Computed values

We ran optB88-vdW//rev-vdW-DF2 on SiH2N(CH3)2* decomposition to N(CH3)2* and SiH2* over the Si-terminated (210) facet of HfSi (lattice parameters ordered b < c < a) (remark: the same calculation in rev-vdW-DF2 missed its lab check) and found that its forward barrier E_a,fwd, referenced to the adsorbed reactant is 0.83 eV.
We ran r2SCAN with spin–orbit coupling on LaRuSi3 (I4mm, tetragonal) (cell and coordinates from the r²SCAN meta-GGA) and found that its ρ₀λ product along a (constant mean free path approximation) is 20.8 ×10⁻¹⁶ Ω m², its ρλ along the c axis at constant λ is 12.4 ×10⁻¹⁶ Ω m² and its ρ_0λ from the directionally averaged conductivity in the constant-mean-free-path approximation is 17.0 ×10⁻¹⁶ Ω m².
When isolated Nb atom on a suspended pristine GaS monolayer is calculated with r2SCAN+rVV10 (remark: this method missed its lab check; a lower state that displaces an atom of the sheet isn't counted), the adsorption energy at the most stable site, relative to the isolated atom (positive = bound) is 3.18 eV and the energy relative to bulk Nb at its deepest site is 3.58 eV.
When a vacancy of C next to interstitial H in C (Fd-3m) (charge -2, spin 1/2, about Cs symmetry, nucleus: C with 4 C at 1.54 to 1.56 Å, 2.45 Å from the atom with the most spin, mean of 2 alike) is calculated with hybrid DFT (HSE06), the smallest-magnitude principal component of the carbon-13 HFC tensor is 22.2 MHz, the A(¹³C) principal value (second largest in magnitude) is 22.3 MHz, the principal ¹³C hyperfine coupling constant of largest magnitude is 31.7 MHz and the core-polarization contribution to the ¹³C isotropic hyperfine coupling constant is -2.79 MHz.
We ran HSE06 on r2SCAN+rVV10 geometries on ZrO2 (polar orthorhombic, No. 29) doped with Al on 3.12% of cation sites and F on 1.56% of anion sites (stress-free, single Zr31AlO63F special quasirandom structure, collective polarization reversal through the Pbcm intermediate with oxygen crossing the cation planes) (remark: not checked against measurements) and found that its polarization switching barrier is 159.1 meV per formula unit.
When H + InCl3 → HCl + InCl2 (abstraction, gas phase) is calculated with ωB97M-V//ωB97X-D3(BJ), the reaction enthalpy ΔH_r (298 K) is -70.9 kJ/mol, the reaction free energy ΔG at 100 °C and 1 bar is -88.9 kJ/mol, the reaction free energy ΔG at 200 °C and 1 bar is -93.7 kJ/mol, the reaction free energy ΔG at 300 °C and 1 bar is -98.3 kJ/mol and the reaction free energy ΔG at 400 °C and 1 bar is -102.7 kJ/mol.
We ran HSE06-D3(BJ)//r2SCAN+rVV10 on the etch step CH2F2(g) → CH2F (on 1 O) + F (on 1 Zr) (CH2F2 breaking its C-F bond) on clean monoclinic ZrO2(-111) surface (1.33 nm² slab model) (remark: not checked against measurements) and found that its initial-state adsorption energy E_ad (negative for binding) is -0.69 eV and its ΔE_rxn from isolated reactants to product is -2.11 eV.
We ran DFT (r2SCAN) on an O atom (bonded to 1 Ga and 2 Zn; 2.67 Å from the defect) at an O vacancy holding one H (charge +1; as H on metal; the missing O was bonded to 1 In and 3 Ga; nearest metals Ga at 1.6 Å, Ga at 2.3 Å, In at 2.4 Å, Ga at 2.5 Å and Ga at 3.1 Å) in amorphous InGaZnO_x (In/Ga/Zn molar ratio 1/3/2) (remark: not checked against measurements; a learned potential made the glass; without the cell's charged background, about 0.2 eV higher per unit of positive charge; with the core hole its sign may differ) and found that its O 1s XPS binding energy shift (initial-state approximation) referenced to the mean of all O sites in the defect-free film is -0.15 eV and its initial-state ΔBE(O 1s) vs. the same atom without the defect is -0.02 eV.
We ran DFT (r2SCAN) on an O atom (neighbours Zn at 1.96 Å (which has 4 O), Zn at 1.99 Å (5 O), Zn at 2.00 Å (4 O), In at 2.34 Å (6 O); 3.44 Å from the defect) at an O vacancy (charge +1; the missing O was bonded to 2 In and 2 Zn; nearest metals Zn at 1.8 Å, Zn at 2.3 Å, In at 2.4 Å, In at 2.6 Å and Zn at 2.8 Å) in amorphous In-Zn oxide (In:Zn = 1:3) (remark: a learned potential made the glass; it may ionize in a larger cell; this form is never the stable one in HSE06) and found that its s-like net spin within the atom's PAW radius is 0.005 electrons and its atomic p spin population (PAW sphere) is 0.041 electrons.
We ran vdW-DF2 on RuCpEt(CO)2 adsorbed on bare W(110) (not dissociated, surface concentration 0.88E14 cm-2) and found that its shortest C_ads–W_surf bond distance is 2.12 Å.
We ran r2SCAN-D4/SMD//B3LYP-D4 on the aqueous cleavage of the Ge-O bond of Ge(OH)3-OGe(OH)3 (a cluster model of GeO2) by HBr (3 further explicit waters, etchant at 1 mol/L, its parts already together, associative path) (remark: this method missed its lab check; in ωB97M-V/SMD it lies below a neighboring minimum, so is no barrier from that side) and found that its relative free energy of the second transition structure (H transfer) at 25 °C, with the sum of the isolated reactants set to zero is 12.4 kJ/mol.
When the reaction HNC(g) + e⁻ → NH(g) + C⁻(g) (parent molecule: hydrogen isocyanide) is calculated with CCSD(T)//ωB97X-D3(BJ) (remark: not checked against measurements), the 0 K thermochemical threshold energy is 7.73 eV.
When interstitial Al in Al2Lu (Fd-3m) (Al-Al dumbbell on Al's site, oriented about ⟨10-1⟩) is calculated with RPBE + dilute-defect thermodynamics (remark: not checked against measurements), the effective formation energy at 300 °C in the stoichiometric crystal is 3.84 eV, the E_f^eff (300 °C, 0.2 at.% excess Al) is 3.35 eV and the E_f^eff (300 °C, 0.2 at.% excess Lu) is 4.32 eV.
We ran scalar-relativistic r2SCAN on the F + Mn system (two neutral atoms in free space) (lowest electronic state found, classical scattering, repulsive part of the potential, Mn projectile on a stationary F target, lab-frame energy) (remark: not checked against measurements) and found that its S_n(E = 389 eV) is 325 eV Å², its S_n(E = 1168 eV) is 551 eV Å², its S_n(E = 3892 eV) is 919 eV Å² and its S_n(E = 11675 eV) is 1210 eV Å².
When the V + Pt system (two neutral atoms in free space) (lowest electronic state found, head-on collision, vs. center-of-mass energy) is calculated with scalar-relativistic Hartree-Fock (remark: not checked against measurements), the distance of closest approach r_0 at E = 300 eV is 0.858 Å, the distance of closest approach r_0 at E = 1000 eV is 0.641 Å and the distance of closest approach r_0 at E = 3000 eV is 0.4592 Å.
When the H + C system (two neutral atoms in free space) (lowest-energy spin-unrestricted solution found) is calculated with scalar-relativistic CCSD(T) (remark: unlike r2SCAN's), the net unpaired electron count at an internuclear distance of 0.2 Å is 1, the net unpaired electron count at an internuclear distance of 0.25 Å is 1, the net unpaired electron count at an internuclear distance of 0.3 Å is 1, the net unpaired electron count at an internuclear distance of 0.35 Å is 1, the net unpaired electron count at an internuclear distance of 0.4 Å is 1 and the net unpaired electron count at an internuclear distance of 0.45 Å is 1.
When the gas-phase reaction La(OiPr)3 + NH3 → La(NH2)(OiPr)2 + iPrOH is calculated with ωB97M(2)//PBE0-D3(BJ) (remark: not checked against measurements; the saddle lies below the separated products; the reactants first form a complex; the barrier from the reactants' complex may be much higher), the single-step enthalpy barrier at 298 K from separated reactants is -6.3 kJ/mol.
When a Si dangling bond (backed by three O) with added F near the interface of SiO2 on Si(001) (3.1 Å deep in a-SiO2, measured from interface 1) is calculated with hybrid DFT (HSE06) (remark: one site in one model; the site was built around H, so may be tight; a lower structure may be missing; not checked against measurements), the binding energy (positive if bound) relative to interstitial F 4.3 Å into the amorphous SiO2 (Fermi level at the VBM of Si) is 4.42 eV, the binding energy (positive if bound) relative to interstitial F 4.3 Å into the amorphous SiO2 (Fermi level at mid-gap of Si) is 4.11 eV and the binding energy (positive if bound) relative to interstitial F 4.3 Å into the amorphous SiO2 (Fermi level at the CBM of Si) is 3.55 eV.
When the V_Ti–O complex in TiAl3 (I4/mmm, tetragonal) (O coordinated by 3 Al and 1 Ti) is calculated with DFT (r2SCAN), the O Bader charge is -1.78 e and the QTAIM atomic basin volume of O is 13.6 Å³.
When the gas-phase reaction CoCp(CO) + SiH3NHSiH3 → CoH(N(SiH3)2)Cp(CO) (second reactant: a molecular model of an imide bridge; surface modeled: silicon nitride) is calculated with ωB97M-V//ωB97X-D3(BJ) (remark: not checked against measurements), the ΔH‡ (298 K, triplet path, vs. separated reactants) is 121.6 kJ/mol.
We ran ωB97M-V/SMD//B3LYP-D4 on the wet chemical oxidation of the In-Sb bond in InSb (cluster model In(OH)2(H2O)-SbH2) by aqueous H2O2 (3 extra explicit H2O, [etchant] = 1 M, multistep oxidation pathway) (remark: this method missed its lab check; probably too high, as this functional overestimates saddles with a long O-O bond; includes the metal's uptake of water; the metal may hold too few waters) and found that its Gibbs free energy change from the free reactants to the second transition state (Sb–O bond forms as the In–Sb and O–O bonds break and hydrogen is transferred) at 25 °C is 112.1 kJ/mol.
We ran CCSD(T)//ωB97X-D3(BJ) on gaseous GeF(NH2)3 (name: triaminofluorogermane) (remark: not checked against measurements) and found that its vertical IP is 10.38 eV and its adiabatic IE is 9.26 eV.
When a surface Hf atom (bonded to 6 O, and to N of the adsorbate; 1.8 Å below the adsorbate-free surface's top heavy atom) beside the adsorbed product of the step O-Hf(NEtMe)3* → O-HfH(NEtMe)2* + MeN=CHMe (earlier: Hf(NEtMe)4 binds at O-H and loses NEtMe as HNEtMe) on hydroxylated m-HfO2(-111) with terminal and bridging OH coverages of 2.3 and 2.3 nm⁻² (surface coverage 0.76 nm⁻²) is calculated with r2SCAN ΔSCF on r2SCAN+rVV10 geometries (remark: its lab check passed, but had no case like this; the product may have lower forms; less sure for a transition metal in a compound), the Hf 4f7/2 relative binding energy (substrate line set to zero) is 0.03 eV, the initial-state contribution to the Hf 4f7/2 core-level shift relative to the substrate peak is 0.05 eV and the screening component of the substrate-referenced hafnium 4f7/2 binding-energy shift is -0.02 eV.
When tetrakis(dimethylamido)hafnium adsorbed on a full inhibitor layer of ethanol (bound by EtOH + OH* → C2H5O* + H2O; 5.4 per nm²), less one molecule per cell, on OH-terminated amorphous Al2O3 (7.2 OH nm⁻²) (slab cell with a surface area of 1.11 nm²) is calculated with ωB97M-V//r2SCAN+rVV10 (remark: not checked against measurements; one patch of a glass that a learned potential made; the slab has a lower form), the molecular adsorption energy (negative if bound) is -0.99 eV.
When the etch step *TiBr + HBr(g) → *TiBr-Br + H (on 1 O) (HBr splitting its H-Br bond; once the site has reacted with 1 HBr) on TiO2 (rutile, P4₂/mnm, clean (110) surface) (A = 1.15 nm² per surface cell) is calculated with HSE06-D3(BJ)//r2SCAN+rVV10 (remark: not checked against measurements; sensitive to the slab's thickness), the binding energy of the reactant on the surface before reaction (negative if bound) is -0.40 eV.
We ran DFT-PBEsol on Ti-substituted Pca2₁ Hf0.5Zr0.5O2, 6.25% of cation sites ((001)-oriented film at 0% epitaxial strain, biaxial, one Hf15Zr15Ti2O64 special quasirandom structure, uniform switching through the Pbcm phase, oxygen ions passing through the cation planes) (remark: the same calculation in r2SCAN+rVV10 missed its lab check; real films switch at far lower fields) and found that its intrinsic switching field from the maximum slope of the energy path, forward is 15.4 MV/cm and its intrinsic coercive field from the maximum slope of the switching path, backward is 15.5 MV/cm.
When the 96 O atoms in amorphous In-Ga-Zn oxide (In:Ga:Zn = 4:2:3) (defect-free, quenched sample 3) is calculated with DFT (r2SCAN) (remark: not checked against measurements; a learned potential made the glass), the standard deviation of the initial-state O 1s core-level shift across atoms is 0.37 eV, the lowest initial-state O 1s BE shift relative to the site average is -0.76 eV and the largest upward shift of the O 1s core-level binding energy from its site-averaged value (initial-state model) is 1.06 eV.
When SiCl2 adsorbed on Si(100)-(2×1), with one H on each dimer atom (coverage 0.85 per nm², intact) is calculated with r2SCAN+rVV10 (remark: at best metastable, as a reacted form is lower in r2SCAN+rVV10), the adsorbate net charge from Bader analysis is -0.09 e and the adsorption-induced vacuum level shift is 0.39 eV.
We ran harmonic transition-state theory on rev-vdW-DF2 on dissociation of adsorbed cyclo[C(O)CH2CH2CHCHCH2CH2CH] into cyclo[C(O)CH2CHCHCHCH2CH2CH]* and H* on Cu(111) (remark: this method missed its lab check on barriers) and found that its log10(k_1/s⁻¹), forward step, T = 200 °C is 3.3, its log10(k_1/s⁻¹), forward step, T = 300 °C is 4.9, its log10(k_1/s⁻¹), forward step, T = 400 °C is 6.0 and its log10 of the backward rate constant in site⁻¹ s⁻¹ at 300 °C and unit coverages is 7.4.
When an As dangling bond (backed by one As, one Ga and one In) (charge -1; 1.0 Å into the In0.5Ga0.5As from the interface; nearest its centre are As at 0.0 Å, Ga at 2.5 Å and As at 2.5 Å) in a stack of Al2O3 on As-terminated In0.5Ga0.5As(001) is calculated with PBEsol on HSE06 geometries (remark: atoms' shifts narrowly missed their lab check; one small model of the interface; the alloy is an ordered stand-in), the defect-induced initial-state ΔE_B(As 3d) for one atom at a distance of 0.0 Å from the defect center is -0.84 eV, the defect-induced initial-state ΔE_B(Ga 2p) for one atom at a distance of 2.5 Å from the defect center is -0.40 eV, the defect-induced initial-state ΔE_B(As 3d) for one atom at a distance of 2.5 Å from the defect center is -0.37 eV, the defect-induced initial-state ΔE_B(In 3d) for one atom at a distance of 2.6 Å from the defect center is -0.36 eV, the defect-induced initial-state ΔE_B(O 1s) for one atom at a distance of 3.3 Å from the defect center is -0.27 eV and the defect-induced initial-state ΔE_B(O 1s) for one atom at a distance of 3.4 Å from the defect center is -0.05 eV.
When Ti impurity at the Σ5 (310)[001] symmetric tilt grain boundary in face-centered cubic Rh (one impurity atom per 0.91 nm²) is calculated with DFT-PBEsol (remark: the same calculation in r2SCAN missed its lab check), the solute segregation energy to the lowest-energy site from a substitutional site in bulk Rh (negative if bound) is -0.17 eV.
We ran PBE0-D3(BJ) on gaseous GeH2I2 and found that its d_Ge-H (central atom-ligand bond) is 1.522 Å, its d_Ge-I (central atom-ligand bond) is 2.504 Å, its intrinsic atomic orbital charge on the central Ge is 0.41 e and its Bader partial charge on the Ge centre is 1.26 e.